Task: estimate the PBEsol result for a (10-10)-oriented PtAu surface (R-3m, no. 166) (4.9 Å slab).
Answer: surface energy 1.55 J/m2

Task: estimate the SevenNet-l3i5 (machine-learned potential) result for a (10-10)-oriented BaTaS3 surface (P6_3/mmc, no. 194) (17.7 Å slab).
Answer: surface energy 0.14 J/m2